Calculated properties

## In$_2$Ti$_2$N [R-3m]
PET-OMAD-S (machine-learned potential) results
remark: without LO-TO splitting
highest-frequency Γ mode without LO–TO splitting: 586 cm^-1

## SnSc$_5$Te$_5$ [C2/m], (100) slab, 18.4 Å film
r²SCAN results
surface energy σ: 1.02 J m⁻²

## ScRhAu2 [I4/mmm], (100) surface, 5.8 Å film
r²SCAN results
surface energy σ: 1.82 J m⁻²

## M-type GdTaO4 [C2/c], Lu substituting for Ta, 1 in 4
HSE06 results
calculated maximum bandgap in the neighbourhood of the Fermi energy: 3.909 eV
calculated highest occupied to lowest unoccupied eigenvalue gap: 1.647 eV
cell spin magnetic moment: 26 Bohr magnetons
largest atomic spin magnetic moment: 6.946 Bohr magnetons

## Zn$_2$Ag$_2$La [I4/mmm], (100) slab, 6.4 Å film
HSE06 results
remark: doubtful: it includes the strain energy of another functional's geometry
surface energy σ: 0.90 J m⁻²

## CuSnBaSe$_3$ [P2$_1$/m], (001) slab, 8.6 Å film
PBEsol results
DOS near E$_F$ (about ±0.2 eV): 0.584 states/eV per atom

## GaCa$_4$Sb [P4/mmm], neutral calcium vacancy ($\mathrm{V_{Ca}}$), 24-atom cell
r²SCAN results
DOS near E$_F$ (about ±0.4 eV): 0.535 states/eV per atom

## InZnAsSe [R3m]
r²SCAN results
orientationally averaged effective hole mass (harmonic average): 0.133 mₑ

## LiO$_3$ [Imm2], (100) slab, 4.1 Å film
HSE06 results
calculated band gap: 0.00 eV

## SrPd2Au4 [I4/mmm]
HSE06 results
DOS near E$_F$ (about ±0.2 eV): 0.248 states/eV per atom

## ZnNiPt$_2$ [I4/mmm], (100) slab, 9.7 Å film
HSE06 results
remark: doubtful
work function: 4.67 eV

## Ca3ScAu4 [P4/mmm]
r²SCAN results
DOS near E$_F$ (about ±0.4 eV): 0.571 states/eV per atom

## Co3RhTe4Br4 [R3m]
rVV10 results
B$_0$: 36 GPa

## PbTl$_4$Te$_3$ [I4/mcm], bromine on the tellurium site ($\mathrm{Br_{Te}}$) (8-fold site), 1 in 12
HSE06 results
remark: doubtful: it includes the strain energy of another functional's geometry
substitutional energy: -0.13 eV

## Ni$_3$CdCs$_4$F$_{12}$ [R-3m]
HSE06 results
calculated maximum bandgap in the neighbourhood of the Fermi energy: 5.702 eV
calculated highest occupied to lowest unoccupied eigenvalue gap: 5.702 eV
largest atomic spin magnetic moment: 1.797 Bohr magnetons

## Ru4IrCo5 [P3m1]
BEEF-vdW results
DOS near E$_F$ (about ±0.4 eV): 1.086 states/eV per atom
spin polarisation near the Fermi level: -30.56 %
largest atomic spin magnetic moment: 1.731 Bohr magnetons